Simulation summary

In5Al2As5Sb2 (R3m, no. 160); TASK (remark: doubtful: the gap is so narrow that the bands may be crossed or inverted); calculated energy band gap 0.1 eV
Na2ZnGeS3Te (Cm); WC; calculated energy band gap 0.7 eV